Cl-terminated Si(100)-(2×1), one Cl per dimer atom, etch step Cl2(g) → Cl (held as an anion, near the surface but with no covalent bond to it) + Cl (on a further Si and a further Si), with the surface's Si-Si parted (the first reaction of Cl2 near the Si-Si back bond of (*Si)SiCl3; once the site has reacted with 2 Cl2; Ge in place of one of the site's Si neighbours), cell area 1.18 nm² by r2SCAN+rVV10 (remark: not checked against measurements; includes the strain of a crowded layer) → adsorption energy of the reactant in the initial state, negative when bound -0.19 eV, E(product) − E(separated reactants) 0.42 eV
(0001) face of alpha-quartz SiO2 bearing 9.7 fluorine atoms per square nanometer, etch step (*O)2SiF2 + HF(g) → (*O)SiF3 + *OH (HF breaking the Si-O back bond), in-plane cell area of 1.44 nm² by RPBE//r2SCAN+rVV10 (remark: not checked against measurements) → energy of adsorption before reaction (negative = favourable) 0.00 eV, E(product) − E(separated reactants) 0.27 eV, reaction energy at the most favourable site found (product relative to separated reactants) -0.09 eV